Simulation summary

A Cl atom (bonded to Al; accepting an H bond from O) of intact adsorbed AlMe2Cl on SiO2(0001) (α-quartz, 9.7 geminal silanols/nm²) (coverage = 0.70/nm2) was studied in r2SCAN+rVV10, where its chlorine–aluminum bond length equals 2.20 Å, its H-to-acceptor distance in the hydrogen bond received from oxygen equals 2.11 Å and its height h above the top non-H atom of the adsorbate-free slab equals 1.9 Å.
A Cl atom (bonded to Al and 2 Ru of the surface; one of 2 alike) of reacted WCl5 (split into Cl3W (on Al and Ru) and 2 × Cl (on Al and Ru)) on clean (110) surface of RuAl (coverage = 1.00/nm2) was studied in r2SCAN+rVV10 (remark: other products may be lower), where its Cl(adsorbate)-Al(surface) bond distance equals 2.39 Å, its minimum Cl–Ru bond distance to the substrate equals 2.47 Å, its max. Cl-Ru bond length (adsorbate-substrate) equals 2.50 Å and its height h above the top non-H atom of the adsorbate-free slab equals 1.9 Å.
Within r2SCAN+rVV10, a Cl atom (in AlCl2; bonded to Al; accepting an H bond from O; one of 2 alike) of the adsorbed product of the step O-H* + AlCl3 → O-AlCl2* + HCl on hydroxyl-terminated α-Al2O3(0001) at a bridging OH coverage of 15.3 nm⁻² (coverage = 0.73/nm2) (remark: the product may have lower forms) is found to have a chlorine–aluminum bond length of 2.29 Å, a H-to-acceptor distance in the hydrogen bond received from oxygen of 2.15 Å and a height h above the top non-H atom of the adsorbate-free slab of 2.6 Å.
A Cl atom (in AlCl2; bonded to Al) of reacted AlCl3 (split into AlCl2 (on Ru) and Cl (on Ru)) on bare Ru(0001) surface (coverage = 0.99/nm2) was studied in r2SCAN+rVV10 (remark: other products may be lower), where its chlorine–aluminum bond length equals 2.10 Å and its height h above the top non-H atom of the adsorbate-free slab equals 3.9 Å.
Within r2SCAN+rVV10, a surface Cl atom (bonded to Al of the adsorbate; 3.0 Å above the adsorbate-free surface's top heavy atom) beside reacted AlMe3 (split into C2H6AlCl (with Cl from the slab, with no bond to the surface) and CH3 (on Si)) on Si(111), with one Cl on each top Si atom (coverage 0.87 per nm²) (remark: other products may be lower) is found to have a bond length between surface Cl and adsorbate Al of 2.12 Å.